DFT results

- lanthanum nickel carbide [Amm2, no. 38]: DFT (PBE) volume 14.0 Å³ per atom
- (100) ordered Ge0.25Si0.75 surface [C2, no. 5], H-terminated 6.8 Å slab: DFT (PBE) electron affinity 3.76 eV
- (110) B2 rhodium aluminide surface, 4.2 Å thick film: r2SCAN meta-GGA surface energy 2.18 J/m²
- HgZn5S5Te [P3m1, no. 156], gallium incorporated on the zinc sublattice (site 5 of 5), 1 in every 15 substituted: DFT (PBE) lattice constant a 3.983 Å, lattice constant c 19.96 Å, mean distance from the doped site to its 4 nearest neighbours 2.535 Å, change in volume per atom 1.354 %
- thorium oxyselenide [P4/nmm, no. 129], neutral oxygen vacancy, vs. pure elements, 24 atoms/cell: MACE-MPA-0+D3(BJ) (machine-learned potential) defect formation energy 6.66 eV
- gallium phosphide [P3m1, no. 156], mercury incorporated on the gallium sublattice, 1 in every 18 substituted: DFT (PBEsol) (remark: doubtful) net spin moment of the cell 0.102 μB, largest spin moment on one atom 0.007 μB
- MoSTe [P-3m1], sheet, 2 layers: PBE+D3(BJ) ionization potential 5.85 eV
- gallium oxide [P-1, no. 2], neutral oxygen vacancy (site 3 of 3), supercell of 30 atoms, under gallium-rich conditions: MACE-MPA-0+D3(BJ) (machine-learned potential) defect formation energy 1.42 eV